Computed values

teepleite (Na2H4BO4Cl) / N12 / theoretical widest DOS gap near the Fermi level E_F: 5.141 eV / theoretical energy separation between the highest filled and lowest empty states: 5.141 eV
cubic SrRu4Sb12 (Im-3), substitutional Bi impurity at the Sb site (Bi_Sb), sublattice concentration 1/24 / r2SCAN / mean density of states in a window of roughly ±0.4 eV centred on E_F: 0.640 states/eV per atom
rhombohedral Zr6CrN7 (R-3m), neutral Cr-on-Zr antisite defect (Cr_Zr) (site 3 of 3), supercell size: 42 atoms, reference: pure elements / PBEsol (remark: doubtful: it relaxed to a cell whose proportions differ from the given one's by over 8%) / formation energy: 3.57 eV
cubic TiRhCoZn (F-43m) / HSE06 (remark: doubtful: it includes the strain energy of another functional's geometry) / E_f: -0.55 eV per atom
CaPtAl2 (R3m), (11-20) surface, 6.5 Å film / LDA / mean density of states in a window of roughly ±0.2 eV centred on E_F: 0.618 states/eV per atom
triclinic Be2GeSiAs2P2 (P1) / HSE06 / E_f: -0.34 eV per atom
monoclinic MnNi2S6 (C2/m) / r2SCAN (remark: doubtful: it includes the strain energy of another functional's geometry) / E_f: -0.49 eV per atom
monoclinic K2SnBr4 (C2/m), (001)-oriented surface, thickness t = 15.7 Å / LDA (remark: doubtful: it includes the strain energy of another functional's geometry) / surface formation energy: 0.16 J/m²
BaCuBSe3 (C2/m) / r2SCAN / electron band mass: 0.44 m_0
hexagonal Mg2Al3B10 (P6/mmm) / MACE-MPA-0 (machine-learned potential) / E_f: -0.15 eV per atom
orthorhombic Cs4AgI3 (Cmmm), substitutional Zn impurity at the Ag site (Zn_Ag), sublattice concentration 1/4 / r2SCAN / cell spin magnetic moment: 1 μB
trigonal InGa5PSb5 (P3m1), substitutional Zn impurity at the Ga site (Zn_Ga) (site 1 of 5), sublattice concentration 1/20 / LDA (remark: doubtful: it includes the strain energy of another functional's geometry) / substitutional energy: 0.27 eV